DFT results

- HfAs [Cmcm], (001) surface, 17.5 Å film: HSE theoretical band gap 0.00 eV
- PtN2O2 [R-3m], Ag substituting for Pt, 1 in 7: CAM-B3LYP theoretical widest gap near the Fermi level 2.252 eV, theoretical gap between filled and empty levels 0.000 eV, net spin moment of the cell 3 μB, largest spin moment on one atom 0.796 μB
- (0001) GeIrZn2 surface [No. 194], d_slab = 4.1 Å: rev-vdW-DF2 (remark: doubtful: it includes the strain energy of another functional's geometry) surface energy 1.42 J/m2
- Ga2NSc6 [No. 225]: SOGGA (remark: doubtful: it includes the strain energy of another functional's geometry) energy of formation -0.82 eV/atom